Compound	System	Functional	Remark	Result
gaseous CrCp(CO)(NO)	name: carbonyl(cyclopentadienyl)(nitrosyl)chromium	ωB97M-V without VV10//ωB97X-D3(BJ)	spin-contaminated	net dipole moment 3.11 D
NH/TiN(111) (1 ML, bulk-continuation N sites)	C atom (in C5H5Mg; bonded to H, 2 C and Mg; one of 5 alike) of the adsorbed product of the step N-H* + MgCp2 → N-Mg(C5H5)* + CpH, surface coverage 1.08 nm⁻²	RPBE ΔSCF on r2SCAN+rVV10 geometries	not checked against measurements; an idealized termination; the product may have lower forms; the hole is probably overscreened in this small cell	core-level C 1s binding-energy shift (relative to C bonded to H, 2 C and Mg in gaseous MgCp2, after adding the adsorbate-free surface's work function) -2.47 eV